1. amorphous SiO2 with 4.1 Si-CH3 per nm², band of the Si-C stretch of CH3 bonded to Si (mixed with the motion of the slab's own bonds; 4 modes per cell), 1.5 nm² cell: DFT-PBEsol (remark: not checked against measurements; one small patch, and a learned potential made the glass; less sure, as it couples to atoms that were held) integrated IR absorption intensity per cell, polarised along the surface normal 62 km/mol
2. otherwise H-covered Si(001)-2×1, with its top layer of Ge, band of the wag of BH2 bonded to two Ge (one mode per cell) at the reacting site after the step B2H6(g) → BH3* + BH3(g) (at the two atoms of one dimer (bare Ge and bare Ge)), cell covering 2.4 square nanometres: r2SCAN+rVV10 (remark: not checked against measurements; this method's intensities are noisy on Si and Ge, and weak ones by twofold or more; the product may have lower forms) integrated IR absorption intensity per cell, polarised along the surface normal 1.9 km/mol